{"formula": "(112)-oriented Nd2 Pb1 S4 surface", "sg": "I-42d, #122", "xc": "DFT-r2SCAN", "surface energy γ [J m-2]": 0.60}